Within DFT-r2SCAN, an O vacancy–H complex near the amorphous Al<sub>2</sub>O<sub>3</sub>/bixbyite In<sub>2</sub>O<sub>3</sub>(001) interface (depth in a-Al<sub>2</sub>O<sub>3</sub> = 1.2 Å, relative to interface 1) (remark: one site in one model; one charge is only metastable; the passivant doesn't stay bonded at the defect; includes a wider rearrangement of the stack; its depth differs with its charge; the same calculation in HSE06 missed its lab check) is found to have a transition level above valence band of bixbyite In2O3 (+3/+1) of 2.18 eV.